First-principles data

m-Hf$_{0.5}$Zr$_{0.5}$O$_{2}$ (001) slab in vacuum (P21/c, 6 cation layers), Hf and Zr in alternate planes, 2×1 cell, bare, doped with 1 La for Hf and 1 F for O per 53 Å² cell, dopants in the middle layers | r2SCAN+rVV10 (remark: not checked against measurements) | solution energy (taking up hexagonal La2O3 and HF and giving off monoclinic HfO2 and H2O) -0.613 eV per La
freestanding (101)-oriented tetragonal ZrO$_{2}$ (P42/nmc) thin film with a thickness of 6 cation layers, indexed on a 3.6 × 3.6 × 5.2 Å cell, bare, doped with 1 La for Zr and 1 F for O per 45 Å² cell, dopants in the middle layers | PBEsol on r2SCAN+rVV10 geometries (remark: not checked against measurements) | solution energy (taking up hexagonal La2O3 and HF and giving off monoclinic ZrO2 and H2O) -0.710 eV per La | magnitude of the change on doping in the vacuum-level step 0.20 eV